Calculations on Mg3(TeO3)2Cl2 (C2/m) with r2SCAN+rVV10 yield an electrons per atom (filled shells, Te 5s) of 1.3, a band centre from the valence band top (filled shells, Te 5s) of -7.82 eV, an electrons per atom (filled shells, Te 5p) of 1.9, a band centre from the valence band top (filled shells, Te 5p) of -3.84 eV, an electrons per atom (filled shells, Cl 3p) of 5.7 and a band centre from the valence band top (filled shells, Cl 3p) of -1.05 eV.

Calculations on Rh₅Zn₄Sn (P4/mmm, no. 123) with DFT-r2SCAN yield an electrons per atom (filled shells, Sn 5p) of 2.6 and a band centre from the Fermi level (filled shells, Sn 5p) of -4.94 eV.

Calculations on Mg₃RhIr₂Ga₃ (P6̄2m, no. 189) with DFT-r2SCAN yield an electrons per atom (filled shells, Rh 4d) of 8.5, a band centre from the Fermi level (filled shells, Rh 4d) of -2.71 eV, an electrons per atom (filled shells, Ir 5d) of 8.4, a band centre from the Fermi level (filled shells, Ir 5d) of -2.53 eV, an electrons per atom (filled shells, Ga 4s) of 1.3 and a band centre from the Fermi level (filled shells, Ga 4s) of -6.87 eV.

Calculations on Eu₃Sc₂O₇ (Cmc2₁, no. 36) with DFT-r2SCAN yield an electrons per atom (filled shells, O 2p) of 4.9 and a band centre from the Fermi level (filled shells, O 2p) of -3.29 eV.

With DFT-r2SCAN, we obtain for La₂Zr₂O₅S₂ (I4/mmm, no. 139) an electrons per atom (filled shells, La 5d) of 1.5, a band centre from the valence band top (filled shells, La 5d) of -2.97 eV, an electrons per atom (filled shells, La 4f) of 0.2, a band centre from the valence band top (filled shells, La 4f) of -1.74 eV, an electrons per atom (filled shells, Zr 4d) of 1.8 and a band centre from the valence band top (filled shells, Zr 4d) of -4.07 eV.

With r2SCAN+U, we obtain for Na3MoF6 (P21/c) an electrons per atom (filled shells, Mo 4d) of 3.9, a band centre from the valence band top (filled shells, Mo 4d) of -2.41 eV, an electrons per atom (filled shells, F 2p) of 5.7 and a band centre from the valence band top (filled shells, F 2p) of -4.14 eV.

Calculations on CsCuHgCl4 (P21/m) with r2SCAN+rVV10 yield an electrons per atom (filled shells, Cs 5p) of 6.0, a band centre from the valence band top (filled shells, Cs 5p) of -7.10 eV, an electrons per atom (filled shells, Cu 3d) of 9.6, a band centre from the valence band top (filled shells, Cu 3d) of -1.15 eV, an electrons per atom (filled shells, Hg 5d) of 10 and a band centre from the valence band top (filled shells, Hg 5d) of -6.15 eV.

With DFT-r2SCAN, we obtain for NaNb₂O₄(AsO₄) (P2₁/c, no. 14) an electrons per atom (filled shells, Nb 4d) of 2.5, a band centre from the valence band top (filled shells, Nb 4d) of -3.42 eV, an electrons per atom (filled shells, As 4s) of 0.5, a band centre from the valence band top (filled shells, As 4s) of -8.57 eV, an electrons per atom (filled shells, As 4p) of 1.1 and a band centre from the valence band top (filled shells, As 4p) of -4.87 eV.

Calculations on Nb₅Pt₃O (P6₃/mcm, no. 193) with DFT-r2SCAN yield an electrons per atom (filled shells, Nb 4d) of 4.1, a band centre from the Fermi level (filled shells, Nb 4d) of -2.64 eV, an electrons per atom (filled shells, Pt 5d) of 8.7, a band centre from the Fermi level (filled shells, Pt 5d) of -4.27 eV, an electrons per atom (filled shells, O 2p) of 4.9 and a band centre from the Fermi level (filled shells, O 2p) of -7.05 eV.

With DFT-r2SCAN, we obtain for NbAgGa2 (P4/mmm) an electrons per atom (filled shells, Ga 4p) of 2.2 and a band centre from the Fermi level (filled shells, Ga 4p) of -3.97 eV.

Calculations on FeGaF6 (R-3) with r2SCAN+U yield an electrons per atom (filled shells, F 2p) of 5.7 and a band centre from the valence band top (filled shells, F 2p) of -2.04 eV.

Calculations on CaMgSc₄S₈ (R3m, no. 160) with DFT-r2SCAN yield an electrons per atom (filled shells, Sc 3d) of 1.5, an electrons per atom (filled shells, S 3p) of 5.0 and a band centre from the valence band top (filled shells, S 3p) of -1.58 eV.

With DFT-r2SCAN, we obtain for La₃AgAu (Cmcm, no. 63) an electrons per atom (filled shells, Au 5d) of 9.5 and a band centre from the Fermi level (filled shells, Au 5d) of -4.77 eV.

With DFT-r2SCAN, we obtain for AgNbF₆ (P4₂/mcm, no. 132) an electrons per atom (filled shells, Ag 4d) of 9.9, a band centre from the valence band top (filled shells, Ag 4d) of -0.41 eV, an electrons per atom (filled shells, Nb 4d) of 2.2, a band centre from the valence band top (filled shells, Nb 4d) of -5.64 eV, an electrons per atom (filled shells, F 2p) of 5.5 and a band centre from the valence band top (filled shells, F 2p) of -4.12 eV.

With r2SCAN+rVV10, we obtain for YHI₂ (R3m, no. 160) an electrons per atom (filled shells, Y 4d) of 2.0, an electrons per atom (filled shells, H 1s) of 1.2, a band centre from the valence band top (filled shells, H 1s) of -2.64 eV, an electrons per atom (filled shells, I 5p) of 5.2 and a band centre from the valence band top (filled shells, I 5p) of -1.95 eV.

Calculations on CsKNpCl₆ (P3̄1c, no. 163) with r2SCAN+U yield an electrons per atom (filled shells, Cs 5p) of 6.0, a band centre from the valence band top (filled shells, Cs 5p) of -6.29 eV, an electrons per atom (filled shells, K 3p) of 6.0, a band centre from the valence band top (filled shells, K 3p) of -11.98 eV, an electrons per atom (filled shells, Np 6d) of 2.1 and an electrons per atom (filled shells, Np 5f) of 3.8.